Computed values

Crystal	Space group	Functional	Calculated band gap [eV]
As3 Ga2 In1	P3m1, trigonal	HSEsol	0.61